Computed values

When the neutral tantalum vacancy (Vac_Ta) (site 2 of 5) in trigonal CN5Ta5V in P3m1 (periodic cell with 48 atoms) is calculated with r²SCAN+rVV10, the near-Fermi-level density of states (DOS, window half-width ≈ 0.4 eV) is 0.268 states/eV per atom. When tetragonal Au4Ba2MgZn3 in P-4m2 is calculated with r2SCAN, the near-Fermi-level density of states (DOS, window half-width ≈ 0.4 eV) is 0.490 states/eV per atom. When the neutral carbon vacancy (V_C) in hexagonal C2InSeZr4 in P-6m2 (periodic cell with 32 atoms) is calculated with r2SCAN, the near-Fermi-level density of states (DOS, window half-width ≈ 0.4 eV) is 0.356 states/eV per atom. We ran PBEsol on tetragonal Al3Fe4Ge in P4/mmm and found that its near-Fermi-level density of states (DOS, window half-width ≈ 0.4 eV) is 1.021 states/eV per atom, its electron spin polarization in an energy window around EF is -41.56 % and its largest local magnetic moment (spin contribution) is 0.715 Bohr magnetons. When the neutral nickel vacancy (V_Ni) in tetragonal CCoMgNi2 in P4/mmm (periodic cell with 30 atoms) is calculated with r2SCAN, the near-Fermi-level density of states (DOS, window half-width ≈ 0.4 eV) is 0.551 states/eV per atom. When Ba2VS4 in I4/mmm is calculated with r²SCAN+rVV10, the near-Fermi-level density of states (DOS, window half-width ≈ 0.4 eV) is 0.416 states/eV per atom, the electron spin polarization in an energy window around EF is 77.95 % and the largest local magnetic moment (spin contribution) is 1.155 Bohr magnetons. We ran HSE06 on tetragonal AsCaNi2Si in I4mm and found that its near-Fermi-level density of states (DOS, window half-width ≈ 0.4 eV) is 0.420 states/eV per atom. When an antimony atom occupying a silicon lattice site (Sb_Si) (site 2 of 3) in orthorhombic Ir3RuSi4Y2 in C222 (1 in every 12 substituted) is calculated with vdW-DF-cx, the near-Fermi-level density of states (DOS, window half-width ≈ 0.4 eV) is 0.467 states/eV per atom. We ran HSEsol on the neutral tantalum vacancy (V_Ta) (next to 3 C and 3 N) in monoclinic C2N3Ta4W in Cm (periodic cell with 30 atoms) and found that its near-Fermi-level density of states (DOS, window half-width ≈ 0.4 eV) is 0.217 states/eV per atom. When hexagonal NiTe is calculated with PBEsol, the near-Fermi-level density of states (DOS, window half-width ≈ 0.4 eV) is 0.624 states/eV per atom, the G_VRH is 37.28 GPa, the Hill-averaged Young's modulus is 101.3 GPa, the C11 is 179.6 GPa, the C12 is 102.4 GPa and the C13 is 82.80 GPa. When tetragonal CuNb5Pt4 in P4/mmm is calculated with rMS-RPBEl, the near-Fermi-level density of states (DOS, window half-width ≈ 0.4 eV) is 0.707 states/eV per atom. When a tin atom occupying a manganese lattice site (Sn_Mn) in L21 Co2GaMn (1 in every 8 substituted) is calculated with r2SCAN, the near-Fermi-level density of states (DOS, window half-width ≈ 0.4 eV) is 0.749 states/eV per atom, the electron spin polarization in an energy window around EF is 2.51 %, the total spin moment ms of the cell is 33.55 Bohr magnetons and the largest local magnetic moment (spin contribution) is 3.168 Bohr magnetons. We ran r2SCAN on the neutral carbon vacancy (V_C) (next to 3 Nb and 3 Ti) in rhombohedral C5Nb2Ta2Ti in R3m (periodic cell with 40 atoms) and found that its near-Fermi-level density of states (DOS, window half-width ≈ 0.4 eV) is 0.331 states/eV per atom. When triclinic AuBiNi3Sn2 in P1 is calculated with r2SCAN, the near-Fermi-level density of states (DOS, window half-width ≈ 0.4 eV) is 0.490 states/eV per atom. We ran TASK on Sn substituting for Al (site 1 of 4) in Sr3CaAl8 in P3m1 (1 in 24) and found that its near-Fermi-level density of states (DOS, window half-width ≈ 0.4 eV) is 0.406 states/eV per atom. We ran HSE12 on rhombohedral BiO6Ru2Sc in R3 (remark: doubtful: the average over energy may be far from the value at the Fermi level itself, and can even change the other way) and found that its near-Fermi-level density of states (DOS, window half-width ≈ 0.4 eV) is 0.218 states/eV per atom. When an aluminum atom occupying a zinc lattice site (Al_Zn) (site 1 of 3) in tetragonal CuPd3Sr2Zn4 in P-4m2 (x_Al = 12.5%) is calculated with r2SCAN, the near-Fermi-level density of states (DOS, window half-width ≈ 0.4 eV) is 0.416 states/eV per atom. When a calcium atom occupying a lanthanum lattice site (Ca_La) in tetragonal GaLaMgPd2 in I-4m2 (1 in every 5 substituted) is calculated with PBEsol, the near-Fermi-level density of states (DOS, window half-width ≈ 0.4 eV) is 0.545 states/eV per atom. When the neutral iridium vacancy (V_Ir) in tetragonal IrMg3Y4 in P4/mmm (periodic cell with 32 atoms) is calculated with r²SCAN+SOC, the near-Fermi-level density of states (DOS, window half-width ≈ 0.4 eV) is 0.834 states/eV per atom. When monoclinic S8Se2Ta2W3 in Cm is calculated with r²SCAN+D3(BJ), the near-Fermi-level density of states (DOS, window half-width ≈ 0.4 eV) is 0.219 states/eV per atom. When a bismuth atom occupying a tantalum lattice site (Bi_Ta) (site 3 of 4) in monoclinic MoSe10Ta4 in Cm (1 in every 12 substituted) is calculated with HSE06+D3(BJ), the near-Fermi-level density of states (DOS, window half-width ≈ 0.4 eV) is 0.397 states/eV per atom. We ran r2SCAN on an iron atom occupying a molybdenum lattice site (Fe_Mo) (site 2 of 2) in hexagonal Mo3Ru5 in P-6m2 (x_Fe = 8.33%) and found that its near-Fermi-level density of states (DOS, window half-width ≈ 0.4 eV) is 0.909 states/eV per atom. When a lutetium atom occupying a scandium lattice site (Lu_Sc) (site 3 of 4) in monoclinic Ga3Sc5 in C2/m (1 in every 20 substituted) is calculated with HSE06, the near-Fermi-level density of states (DOS, window half-width ≈ 0.4 eV) is 0.542 states/eV per atom. When a lead atom occupying a hafnium lattice site (Pb_Hf) in tetragonal HfN6NbTi4 in P4mm (1 in every 4 substituted) is calculated with HSE06, the near-Fermi-level density of states (DOS, window half-width ≈ 0.4 eV) is 0.263 states/eV per atom. When a boron atom occupying a silicon lattice site (B_Si) (site 1 of 2) in tetragonal C8MoSi7 in I-4m2 (1 in every 14 substituted) is calculated with LDA, the near-Fermi-level density of states (DOS, window half-width ≈ 0.4 eV) is 0.214 states/eV per atom, the electron spin polarization in an energy window around EF is 2.50 %, the total spin moment ms of the cell is 1.471 Bohr magnetons and the largest local magnetic moment (spin contribution) is 0.628 Bohr magnetons. We ran PBEsol on tetragonal Al2CuMo in P4/mmm and found that its near-Fermi-level density of states (DOS, window half-width ≈ 0.4 eV) is 0.561 states/eV per atom, its electron spin polarization in an energy window around EF is 2.88 %, its G_VRH is 80.60 GPa, its Hill-averaged Young's modulus is 207.4 GPa, its C11 is 221.6 GPa and its C12 is 135.8 GPa. When a titanium atom occupying a scandium lattice site (Ti_Sc) in tetragonal B2GeRh5Sc2 in P4/mbm (1 in every 8 substituted) is calculated with r²SCAN+SOC, the near-Fermi-level density of states (DOS, window half-width ≈ 0.4 eV) is 0.285 states/eV per atom. We ran HSE06 on K substituting for Sr in Sr2Pt3NiAl4 in C222 (1 in 6) and found that its near-Fermi-level density of states (DOS, window half-width ≈ 0.4 eV) is 0.383 states/eV per atom. We ran HSE06 on neutral antisite nitrogen on the carbon sublattice (N_C) (next to 4 Nb and 1 Ti) in hexagonal CNNbTi in P-6m2 (periodic cell with 36 atoms) and found that its near-Fermi-level density of states (DOS, window half-width ≈ 0.4 eV) is 0.401 states/eV per atom. When a zirconium atom occupying a hafnium lattice site (Zr_Hf) (site 3 of 3) in triclinic C7Hf5Ti2 in P-1 (1 in every 10 substituted) is calculated with r2SCAN, the near-Fermi-level density of states (DOS, window half-width ≈ 0.4 eV) is 0.136 states/eV per atom. We ran r²SCAN+D3(BJ)-ATM on cubic Ba2LaRuS6 in Fm-3m (remark: not the ground state) and found that its near-Fermi-level density of states (DOS, window half-width ≈ 0.4 eV) is 0.453 states/eV per atom, its electron spin polarization in an energy window around EF is -64.50 % and its largest local magnetic moment (spin contribution) is 1.556 Bohr magnetons. When a bismuth atom occupying a sulfur lattice site (Bi_S) (site 4 of 4) in 6R-S2Ta in R3m (1 in every 16 substituted) is calculated with r²SCAN+D3(BJ), the near-Fermi-level density of states (DOS, window half-width ≈ 0.4 eV) is 0.481 states/eV per atom.